Computed values

According to DFT (r2SCAN), tin replacing antimony (Sn<sub>Sb</sub>) (4-fold site) in La<sub>2</sub>IrNi<sub>4</sub>Sb<sub>3</sub> (space group #115) (8.33% Sn doping) has a length of lattice vector a of 4.327 Å, a c of 10.29 Å, an average distance from the dopant site to its 4 nearest neighbors of 2.587 Å and a ΔV<sub>atom</sub>/V<sub>atom</sub> of 0.049 %.